Formula & Space group & Case & Method & Work function [eV] \\
\hline
Fe$_{3}$Tb$_{4}$B$_{6}$ & #12 & (110) facet, outermost layer Tb, subsurface 2 B and Tb & r2SCAN meta-GGA & 2.64 \\